formula; space group; case; theory; result
Sr4MgZn3; Pmm2; Zr substituting for Sr (next to 7 Zn), 1 in 16; DFT-r2SCAN; electronic density of states near the Fermi level (within about 0.4 eV) 0.854 states/eV per atom
AgHg2GaSe3S; Cm; -; DFT-r2SCAN; formation energy -0.39 eV atom⁻¹
YCoRuGe2; I-4m2; (100) surface, 4.0 Å film; DFT-PBEsol; calculated electronic band gap 0.00 eV
CaYSeS(112̄0) slab; #160; 9.9 Å thick film; DFT-HSE06; WF 2.30 eV